Calculated properties

DFT-HSE06 gives LaAu (Cmcm) (r2SCAN structure, axes a < c < b) a ρ₀λ product along a (constant mean free path approximation) of 15.8 ×10⁻¹⁶ Ω m², a b-axis ρ₀λ figure of merit in the constant-mean-free-path approximation of 18.1 ×10⁻¹⁶ Ω m², a ρ₀λ product along c (constant mean free path approximation) of 19.9 ×10⁻¹⁶ Ω m² and a ratio λ/⟨σ⟩ of mean free path to direction-averaged conductivity (constant λ) of 17.8 ×10⁻¹⁶ Ω m².
LAK gives ZrLa3Sb5 (P63/mcm) (at the r2SCAN equilibrium geometry) (remark: without dispersion, so weakly bound layers or chains may lie too far apart) a ρ₀λ product along a (constant mean free path approximation) of 57.7 ×10⁻¹⁶ Ω m², a ρ₀λ product along c (constant mean free path approximation) of 19.0 ×10⁻¹⁶ Ω m² and a ratio λ/⟨σ⟩ of mean free path to direction-averaged conductivity (constant λ) of 34.4 ×10⁻¹⁶ Ω m².
RPBE gives fluorite-type PtAl2 (Fm-3m) (remark: not checked against measurements) a resistivity–mean free path product, constant-λ approximation of 8.42 ×10⁻¹⁶ Ω m².
LAK gives SrCu2As2 (I4/mmm) (r2SCAN structure) a ρ₀λ product along a (constant mean free path approximation) of 18.6 ×10⁻¹⁶ Ω m², a ρ₀λ product along c (constant mean free path approximation) of 25.1 ×10⁻¹⁶ Ω m² and a ratio λ/⟨σ⟩ of mean free path to direction-averaged conductivity (constant λ) of 20.3 ×10⁻¹⁶ Ω m².
DFT-PBEsol predicts that beta-ZrSi (Cmcm) (r2SCAN structure, axes c < a < b) has a ρ₀λ product along a (constant mean free path approximation) of 25.9 ×10⁻¹⁶ Ω m², a b-axis ρ₀λ figure of merit in the constant-mean-free-path approximation of 22.9 ×10⁻¹⁶ Ω m², a ρ₀λ product along c (constant mean free path approximation) of 20.7 ×10⁻¹⁶ Ω m² and a ratio λ/⟨σ⟩ of mean free path to direction-averaged conductivity (constant λ) of 23.0 ×10⁻¹⁶ Ω m².
LAK gives hcp Mg (at the r2SCAN equilibrium geometry) a ρ₀λ product along a (constant mean free path approximation) of 11.7 ×10⁻¹⁶ Ω m², a ρ₀λ product along c (constant mean free path approximation) of 9.98 ×10⁻¹⁶ Ω m² and a ratio λ/⟨σ⟩ of mean free path to direction-averaged conductivity (constant λ) of 11.1 ×10⁻¹⁶ Ω m².
LAK predicts that LuSi (Cmcm) (r2SCAN-relaxed structure, c < a < b) has a ρ₀λ product along a (constant mean free path approximation) of 45.6 ×10⁻¹⁶ Ω m², a b-axis ρ₀λ figure of merit in the constant-mean-free-path approximation of 31.4 ×10⁻¹⁶ Ω m², a ρ₀λ product along c (constant mean free path approximation) of 7.48 ×10⁻¹⁶ Ω m² and a ratio λ/⟨σ⟩ of mean free path to direction-averaged conductivity (constant λ) of 16.0 ×10⁻¹⁶ Ω m².
DFT-r2SCAN predicts that PdMg3 (P63/mmc) (at the r2SCAN equilibrium geometry) has a ρ₀λ product along a (constant mean free path approximation) of 10.2 ×10⁻¹⁶ Ω m², a ρ₀λ product along c (constant mean free path approximation) of 8.96 ×10⁻¹⁶ Ω m² and a ratio λ/⟨σ⟩ of mean free path to direction-averaged conductivity (constant λ) of 9.73 ×10⁻¹⁶ Ω m².
RPBE predicts that rock-salt ZrN (Fm-3m) (remark: not checked against measurements; the phonons aren't converged) has a resistivity–mean free path product, constant-λ approximation of 6.78 ×10⁻¹⁶ Ω m².
DFT-PBEsol predicts that NiLa (Cmcm) (r²SCAN geometry, a < c < b setting) has a ρ₀λ product along a (constant mean free path approximation) of 11.6 ×10⁻¹⁶ Ω m², a b-axis ρ₀λ figure of merit in the constant-mean-free-path approximation of 20.0 ×10⁻¹⁶ Ω m², a ρ₀λ product along c (constant mean free path approximation) of 8.72 ×10⁻¹⁶ Ω m² and a ratio λ/⟨σ⟩ of mean free path to direction-averaged conductivity (constant λ) of 12.0 ×10⁻¹⁶ Ω m².
DFT-PBEsol gives alpha-Bi2Pt (relaxed using the r2SCAN functional, a the shortest axis and c the longest) (remark: without dispersion, so weakly bound layers or chains may lie too far apart) a ρ₀λ product along a (constant mean free path approximation) of 38.7 ×10⁻¹⁶ Ω m², a b-axis ρ₀λ figure of merit in the constant-mean-free-path approximation of 36.6 ×10⁻¹⁶ Ω m², a ρ₀λ product along c (constant mean free path approximation) of 34.4 ×10⁻¹⁶ Ω m² and a ratio λ/⟨σ⟩ of mean free path to direction-averaged conductivity (constant λ) of 36.5 ×10⁻¹⁶ Ω m².
DFT-HSE06 predicts that A15 SnMo3 (at the r2SCAN equilibrium geometry) has a resistivity–mean free path product, constant-λ approximation of 9.93 ×10⁻¹⁶ Ω m².
DFT-r2SCAN predicts that OsSc3C4 (C2/m) (r²SCAN geometry, b < c < a setting) has a ratio λ/⟨σ⟩ of mean free path to direction-averaged conductivity (constant λ) of 25.7 ×10⁻¹⁶ Ω m².
DFT-r2SCAN predicts that YIr2Si2 (I4/mmm) (r2SCAN structure) has a ρ₀λ product along a (constant mean free path approximation) of 21.1 ×10⁻¹⁶ Ω m², a ρ₀λ product along c (constant mean free path approximation) of 12.0 ×10⁻¹⁶ Ω m² and a ratio λ/⟨σ⟩ of mean free path to direction-averaged conductivity (constant λ) of 16.9 ×10⁻¹⁶ Ω m².
DFT-r2SCAN gives hexagonal WC (P-6m2) (remark: not checked against measurements) a ρ₀λ product along a (constant mean free path approximation) of 26.7 ×10⁻¹⁶ Ω m², a ρ₀λ product along c (constant mean free path approximation) of 31.3 ×10⁻¹⁶ Ω m² and a product of bulk resistivity and electron mean free path, averaged over current directions, with constant mean free path of 28.1 ×10⁻¹⁶ Ω m².
DFT-HSE06 gives BiY2O2 (I4/mmm) (at the r2SCAN equilibrium geometry) a ρ₀λ product along a (constant mean free path approximation) of 17.6 ×10⁻¹⁶ Ω m², a ρ₀λ product along c (constant mean free path approximation) of 8900 ×10⁻¹⁶ Ω m² and a ratio λ/⟨σ⟩ of mean free path to direction-averaged conductivity (constant λ) of 26.4 ×10⁻¹⁶ Ω m².